With BEEF-vdW, we obtain for ordered Ga0.25Al0.125In0.625N in P1 a mixing energy relative to GaAl3N4 and GaIn3N4 in the Pmn21 structure of 16.72 meV per atom. Calculations on InGaAlAs3 in P63mc with PET-OMat-S (machine-learned potential) yield a Voigt–Reuss–Hill shear modulus of 32.16 GPa, a polycrystalline Young's modulus (Hill) of 81.24 GPa, a stiffness matrix element C11 of 102.6 GPa, a stiffness matrix element C12 of 39.94 GPa, a stiffness matrix element C13 of 27.21 GPa and a stiffness matrix element C33 of 120.8 GPa. With AM05, we obtain for Mg2Sc6CO in Fm-3m a V/N of 18 Å^3/atom. Calculations on Ta2TiAl9 in Fmmm with DFT-PBEsol (remark: without LO-TO splitting) yield a highest Γ-point phonon frequency of 382 cm^-1. With DFT (r2SCAN), we obtain for TiRuAl in Cmcm an enthalpy of formation of -0.6 eV/atom. With LMBJ, we obtain for TiRuAl2 in F-43m (at 8 GPa) a calculated energy gap of 0.6 eV. Calculations on AlC2 in P6/mmm (on the lattice of AlB2) with SOGGA yield a D(E) averaged from about 0.2 eV below to about 0.2 eV above EF of 0.421 states/eV per atom and a mean Fermi speed of 8.659 10⁵ m/s. Calculations on ordered Sc0.5Ga0.5N in R-3m (at 2.5 GPa) with DFT (r2SCAN) yield a volume change of -1.097 %.